Crystal; Case; Theory; Remark; Common logarithm of the rate constant of the back reaction in s⁻¹ per site, at 300 °C and unit coverages
the reaction H2O2* → 2 OH* on Ir(111) precovered with 9.7 O per nm²; 1.03 nm² cell; harmonic transition-state theory on RPBE//rev-vdW-DF2; "the layer rearranges into a higher form than its reference, and a lower one may exist; a structure isn't fully relaxed; the search may have missed a lower arrangement of the layer"; -3.3
reaction Ru(CH3C(CH2)CC(CH2)CH3)(dmpd)* → Ru(dmpd)* + CH3C(CH2)CC(CH2)CH3* on Ru(10-11); dmpd: 2,4-dimethylpentadienyl; harmonic transition-state theory on RPBE//rev-vdW-DF2; -; 1.5